Calculated properties

With HSE06, we obtain for orthorhombic Li$_2$HgPdF$_8$ (space group Cmmm, No. 65) a calculated VBM–CBM gap of 3.21 eV.
Calculations on CaPdUSe3 (space group P21/m) with r2SCAN yield a calculated VBM–CBM gap of 0.00 eV.
Calculations on tetragonal Ag$_5$Te$_3$ (space group I4/mcm, No. 140) with r2SCAN+rVV10 yield a calculated VBM–CBM gap of 0.00 eV.
With HSE06, we obtain for monoclinic Na$_2$CeAcS$_4$ (space group P2/m, No. 10) a calculated VBM–CBM gap of 3.06 eV.